| formula | space group | system | method | remark | result |
|---|---|---|---|---|---|
| LaLuB$_{2}$O$_{6}$ | P2$_{1}$/m, no. 11 | - | r2SCAN+U ΔSCF, scaled to measurement | in a strongly distorted host | estimated energy of the first Ce³⁺ 4f–5d absorption band 3.92 eV |
| Ba$_{5}$Sr$_{2}$O$_{9}$ | P-1, no. 2 | - | r2SCAN meta-GGA | - | bulk modulus 67 GPa |
| Pd$_{2}$Os$_{2}$Hf$_{3}$ | I4/mmm, no. 139 | - | r2SCAN meta-GGA | - | shear modulus G 95 GPa; Young's modulus 249 GPa |
| Hf$_{12}$Si$_{13}$ | Pmmn, no. 59 | - | r2SCAN meta-GGA | - | theoretical density 9.92 g/cc; formation energy with respect to competing phases 4 meV per atom; cohesive energy 6.30 eV atom⁻¹; DOS at E$_{F}$ 0.22 per eV per atom |
| calcium titanium trioxide | R3c, no. 161 | - | HSE06 hybrid DFT | - | net magnetic moment μ 0.00 Bohr magnetons per atom |
| Sn$_{2}$SrLi$_{2}$Te$_{4}$ | R-3m, no. 166 | - | r2SCAN meta-GGA | - | shear modulus G 21 GPa; Young's modulus 52 GPa |
| NiPrSb(210) | F-43m, no. 216 | without spin polarization | r2SCAN+rVV10 | - | γ$_{surf}$ 1.40 J/m^2 |
| tetragonal perovskite potassium metaniobate | - | - | HSE06 hybrid DFT | - | calculated energy gap 2.96 eV |